r2SCAN predicts that ZnLa$_3$O (space group Cmcm) (spin-orbit: if heavy) has a r2SCAN logarithmically averaged phonon energy ħω_log, with the spin-orbit coupling correction if any of 8.8 meV, a clean-limit London penetration depth (r2SCAN, with any spin-orbit correction) of 90 nm, an intrinsic coherence length ξ$_0$ (r²SCAN, SOC-corrected where applicable) of 97 nm, a r2SCAN Fermi-surface spread of the superconducting gap Δ$_k$, including any spin-orbit correction of 41 % and a product λ⟨ω²⟩ of EPC constant and mean square phonon frequency in r2SCAN, with any SOC correction of 106 meV².
r2SCAN predicts that IrLa$_3$ (space group Pnma) has a maximum on-site magnetic moment of 0.07 μ_B, a J$_s$ of 0.06 T and a magnitude of the spin polarization at the Fermi level of 2 %.
HSE06 gives Na$_2$Sb$_4$O$_{11}$ (space group R-3c) (temperature: 300) a lattice thermal conductivity along the c axis at 300 K (BTE, HSE06) of 4.97 W/(m K).
r2SCAN predicts that body-centered tetragonal In has an E$_f$ of 0.00 eV/atom.
r2SCAN gives SrCa3Cu (space group P21/m) a bulk modulus of 16 GPa.
When LiInS2 (Pna21) is measured, the band gap is 3.57 eV (298 K). HSE06 gives LiInS2 (space group Pna21) a theoretical bandgap of 3.32 eV.
r2SCAN+rVV10 gives CdHgMg$_2$S$_4$ (space group I-42m) a direction-averaged CLTE at 300 K (full QHA with r2SCAN) of 4.0 ppm/K, an absolute ratio of negative- to positive-Grüneisen mode contributions to thermal expansion at 300 K, calculated with r²SCAN of 47 % and an abs(mean α$_L$ − 17 × 10⁻⁶/K) at 300 K (r²SCAN+vdW) of 13.08 ppm/K.
r2SCAN+rVV10 predicts that the (11-20) facet of HfH$_2$Te (space group R3m) has a γ$_{surf}$ of 0.80 J/m2.